{"compound": "tetragonal PdCo2Ti3", "space_group": "#123", "method": "DFT (r2SCAN)", "average Bader volume of Ti [Å³]": 10.2, "average Bader volume of Co [Å³]": 16.7, "average Bader volume of Pd [Å³]": 20.4}
{"compound": "BaSiO3", "space_group": "P21/c", "method": "DFT (r2SCAN)", "average Bader volume of Ba [Å³]": 24.1, "average Bader volume of Si [Å³]": 2.9, "average Bader volume of O [Å³]": 16.7}
{"compound": "tetragonal Zn8Pd4La", "space_group": "#139", "method": "DFT (r2SCAN)", "average Bader volume of La [Å³]": 21.3, "average Bader volume of Pd [Å³]": 18.3, "average Bader volume of Zn [Å³]": 14.4}
{"compound": "Fr2BeTe2", "space_group": "Ibam", "method": "r2SCAN+rVV10", "average Bader volume of Fr [Å³]": 46.2, "average Bader volume of Be [Å³]": 3.5, "average Bader volume of Te [Å³]": 53.4}
{"compound": "monoclinic Pd3LaSi2", "space_group": "#12", "method": "DFT (r2SCAN)", "average Bader volume of La [Å³]": 20.5, "average Bader volume of Pd [Å³]": 18.6, "average Bader volume of Si [Å³]": 14.9}
{"compound": "tetragonal AuAg2F", "space_group": "#123", "method": "DFT (r2SCAN)", "average Bader volume of Ag [Å³]": 15.7, "average Bader volume of Au [Å³]": 18.8, "average Bader volume of F [Å³]": 11.0}
{"compound": "tetragonal Pd2CeGe2", "space_group": "#139", "method": "DFT (r2SCAN)", "average Bader volume of Ce [Å³]": 20.9, "average Bader volume of Pd [Å³]": 19.2, "average Bader volume of Ge [Å³]": 18.0}
{"compound": "K2NaAsO4", "space_group": "P21/m", "method": "DFT (r2SCAN)", "average Bader volume of K [Å³]": 20.2, "average Bader volume of Na [Å³]": 8.3, "average Bader volume of As [Å³]": 7.9, "average Bader volume of O [Å³]": 18.5}
{"compound": "rhombohedral Y3CaSr3Te8", "space_group": "#166", "method": "r2SCAN+rVV10", "average Bader volume of Sr [Å³]": 20.3, "average Bader volume of Ca [Å³]": 14.6, "average Bader volume of Y [Å³]": 16.9, "average Bader volume of Te [Å³]": 48.6}
{"compound": "monoclinic PtRh6Ru2", "space_group": "#12", "method": "DFT (r2SCAN)", "average Bader volume of Ru [Å³]": 13.4, "average Bader volume of Rh [Å³]": 13.7, "average Bader volume of Pt [Å³]": 15.6}
{"compound": "tetragonal SnGaLiSe4", "space_group": "#82", "method": "r2SCAN+rVV10", "average Bader volume of Li [Å³]": 3.8, "average Bader volume of Ga [Å³]": 14.7, "average Bader volume of Sn [Å³]": 21.2, "average Bader volume of Se [Å³]": 35.7}
{"compound": "tetragonal Nb2Ba3O5S2", "space_group": "#139", "method": "DFT (r2SCAN)", "average Bader volume of Ba [Å³]": 22.5, "average Bader volume of Nb [Å³]": 10.8, "average Bader volume of O [Å³]": 13.0, "average Bader volume of S [Å³]": 28.1}
{"compound": "orthorhombic Sb2Se3", "space_group": "#62", "method": "r2SCAN+rVV10", "average Bader volume of Sb [Å³]": 24.0, "average Bader volume of Se [Å³]": 30.3}
{"compound": "tetragonal Ag4Mg3Ca", "space_group": "#123", "method": "DFT (r2SCAN)", "average Bader volume of Ca [Å³]": 13.4, "average Bader volume of Mg [Å³]": 7.1, "average Bader volume of Ag [Å³]": 31.1}
{"compound": "LaPt2In", "space_group": "P63/mmc", "method": "DFT (r2SCAN)", "average Bader volume of La [Å³]": 20.7, "average Bader volume of Pt [Å³]": 24.2, "average Bader volume of In [Å³]": 19.0}
{"compound": "tetragonal MgYCa2O", "space_group": "#123", "method": "DFT (r2SCAN)", "average Bader volume of Ca [Å³]": 16.3, "average Bader volume of Y [Å³]": 27.3, "average Bader volume of Mg [Å³]": 44.3, "average Bader volume of O [Å³]": 16.4}
{"compound": "monoclinic ULiKSe3", "space_group": "#11", "method": "r2SCAN+rVV10", "average Bader volume of K [Å³]": 22.0, "average Bader volume of Li [Å³]": 3.5, "average Bader volume of U [Å³]": 21.0, "average Bader volume of Se [Å³]": 39.5}
{"compound": "trigonal Zn3Rh4Ti2", "space_group": "#164", "method": "DFT (r2SCAN)", "average Bader volume of Ti [Å³]": 9.2, "average Bader volume of Rh [Å³]": 17.7, "average Bader volume of Zn [Å³]": 12.0}
{"compound": "Y2Ni3ZnSi4", "space_group": "P-4m2", "method": "DFT (r2SCAN)", "average Bader volume of Y [Å³]": 14.4, "average Bader volume of Ni [Å³]": 15.0, "average Bader volume of Zn [Å³]": 13.8, "average Bader volume of Si [Å³]": 15.9}
{"compound": "orthorhombic NiTi7C5", "space_group": "#63", "method": "DFT (r2SCAN)", "average Bader volume of Ti [Å³]": 8.9, "average Bader volume of Ni [Å³]": 20.2, "average Bader volume of C [Å³]": 12.9}
{"compound": "triclinic C18H16N4O2S", "space_group": "#1", "method": "r2SCAN+rVV10", "average Bader volume of C [Å³]": 9.3, "average Bader volume of H [Å³]": 5.7, "average Bader volume of O [Å³]": 17.9, "average Bader volume of N [Å³]": 14.7, "average Bader volume of S [Å³]": 24.9}
{"compound": "orthorhombic Ca3O6S", "space_group": "#36", "method": "DFT (r2SCAN)", "average Bader volume of Ca [Å³]": 13.2, "average Bader volume of S [Å³]": 3.6, "average Bader volume of O [Å³]": 17.1}
{"compound": "monoclinic Sn4PdAs2", "space_group": "#12", "method": "r2SCAN+rVV10", "average Bader volume of Pd [Å³]": 22.1, "average Bader volume of Sn [Å³]": 24.6, "average Bader volume of As [Å³]": 27.8}
{"compound": "TiMn2C", "space_group": "P4/nmm", "method": "DFT (r2SCAN)", "average Bader volume of Ti [Å³]": 8.4, "average Bader volume of Mn [Å³]": 13.7, "average Bader volume of C [Å³]": 12.4}
{"compound": "Ca2Zn7", "space_group": "R-3m", "method": "DFT (r2SCAN)", "average Bader volume of Ca [Å³]": 14.2, "average Bader volume of Zn [Å³]": 18.9}
{"compound": "rhombohedral Pa2ThO7", "space_group": "#166", "method": "DFT (r2SCAN)", "average Bader volume of Th [Å³]": 16.8, "average Bader volume of Pa [Å³]": 15.3, "average Bader volume of O [Å³]": 13.1}
{"compound": "tetragonal PtZrCa", "space_group": "#129", "method": "DFT (r2SCAN)", "average Bader volume of Ca [Å³]": 16.8, "average Bader volume of Zr [Å³]": 16.8, "average Bader volume of Pt [Å³]": 43.3}
{"compound": "tetragonal AlCo5Fe2B2", "space_group": "#127", "method": "DFT (r2SCAN)", "average Bader volume of Fe [Å³]": 10.3, "average Bader volume of Co [Å³]": 12.0, "average Bader volume of Al [Å³]": 5.0, "average Bader volume of B [Å³]": 7.2}
{"compound": "orthorhombic FeYO3", "space_group": "#62", "method": "r2SCAN+U", "average Bader volume of Y [Å³]": 12.1, "average Bader volume of Fe [Å³]": 7.3, "average Bader volume of O [Å³]": 12.3}
{"compound": "orthorhombic Ca6GeSi2", "space_group": "#71", "method": "DFT (r2SCAN)", "average Bader volume of Ca [Å³]": 17.6, "average Bader volume of Ge [Å³]": 54.7, "average Bader volume of Si [Å³]": 40.4}
{"compound": "triclinic C18H12N2O4", "space_group": "#2", "method": "r2SCAN+rVV10", "average Bader volume of C [Å³]": 9.5, "average Bader volume of H [Å³]": 6.3, "average Bader volume of O [Å³]": 16.5, "average Bader volume of N [Å³]": 22.8}
{"compound": "orthorhombic Zn2BaSb2", "space_group": "#62", "method": "r2SCAN+rVV10", "average Bader volume of Ba [Å³]": 28.5, "average Bader volume of Zn [Å³]": 17.9, "average Bader volume of Sb [Å³]": 36.3}